Mn₂In₂N₃Cl₃ in P6̄m2, No. 187 | PET-OMat-S (machine-learned potential) | volume 16.8 Å³/atom
Cs₃P in Fm3̄m, No. 225, pressurized to 2 GPa | r2SCAN+SOC | bulk modulus 25 GPa